Computed values

We ran r2SCAN+rVV10 on amorphous Si46N39C15 at 2.568 g/cm³ (remark: a learned potential made the glass) and found that its modulus of elasticity is 217 GPa, its mean bond length ⟨d⟩ is 1.833 Å, its formation energy is -0.584 eV atom⁻¹ and its pressure P is -11 GPa.
We ran DFT (r2SCAN) on amorphous Al39Si31Hf21Zr9 oxynitride with 50% N (remark: a learned potential made the glass) and found that its low-frequency dielectric constant is 12.9.
When amorphous Ta40Nb30Ti30 oxide is calculated with r2SCAN with HSE06's shift (remark: a learned potential made the glass), the calculated Tauc gap energy E$_{T}$ is 4.16 eV and the refractive index n at λ = 633 nm is 2.219.
When glassy InSiGaWO$_{x}$ (In:Si:Ga:W = 61:21:11:7) is calculated with r2SCAN+rVV10 (remark: a learned potential made the glass), the mass density is 5.946 g/cm³, the modulus of elasticity is 102 GPa, the average cation CN is 5.22, the mean bond length ⟨d⟩ is 2.028 Å and the formation energy is -2.13 eV atom⁻¹.
When Sr-Al-Si-La-O glass (cation ratio Sr:Al:Si:La = 41:32:15:12) is calculated with hybrid DFT (HSE06) (remark: a learned potential made the glass), the calculated band gap including tail states is 4.85 eV.
When amorphous Sn51Ga49 oxide is calculated with r2SCAN+rVV10 (remark: a learned potential made the glass), the mass density is 6.072 g/cm³, the modulus of elasticity is 124 GPa, the average cation CN is 5.30, the mean bond length ⟨d⟩ is 1.993 Å and the formation energy is -1.85 eV atom⁻¹.
When glassy silicon strontium sodium oxide (Sr/(Si+Sr+Na) = 0.16, Na/(Si+Sr+Na) = 0.06) is calculated with r2SCAN with HSE06's shift (remark: a learned potential made the glass), the calculated Tauc gap energy E$_{T}$ is 6.63 eV and the refractive index n at λ = 633 nm is 1.526.
When amorphous La78Hf11Mg11 oxide is calculated with r2SCAN+rVV10 (remark: a learned potential made the glass), the mass density is 6.335 g/cm³, the modulus of elasticity is 83.6 GPa, the average cation CN is 6.18, the mean bond length ⟨d⟩ is 2.390 Å and the formation energy is -3.60 eV atom⁻¹.
When glassy aluminum yttrium oxide (Al$_{0.67}$Y$_{0.33}$O$_{1.5}$) is calculated with DFT (r2SCAN) (remark: a learned potential made the glass), the low-frequency dielectric constant is 12.1.
When amorphous Al58Si35Ba7 oxynitride with 40% N is calculated with DFT (r2SCAN) (remark: a learned potential made the glass), the low-frequency dielectric constant is 8.86.
We ran r2SCAN with HSE06's shift on glassy Ge–Te–Se (16 at.% Ge, 72 at.% Te and 12 at.% Se) (remark: a learned potential made the glass; this method failed a lab check: Tauc gap, between like materials) and found that its calculated Tauc gap energy E$_{T}$ is 0.740 eV.
When glassy Ge–As–Se (37 at.% Ge, 29 at.% As and 34 at.% Se) is calculated with r2SCAN with HSE06's shift (remark: a learned potential made the glass; this method failed a lab check: Tauc gap, between like materials), the calculated Tauc gap energy E$_{T}$ is 0.725 eV.